Calculated properties

| Compound | Method | Remark | Enthalpy of reaction at 298 K [eV] |
|---|---|---|---|
| molybdenum film growth reaction Mo(CH2CHCH2)4(g) + 2 CH3CH2OH(g) → Mo(s) + 4 CH3CHCH2(g) + 2 CH3CHO(g) | ωB97M(2) with measured sublimation enthalpies | the same calculation in ωB97M-V missed its lab check | -0.78 |
| reaction RuCl2(CO)3(g) → Ru(s) + Cl2(g) + 3 CO(g) | ωB97M(2) with measured sublimation enthalpies | the same calculation in ωB97M-V missed its lab check | 3.29 |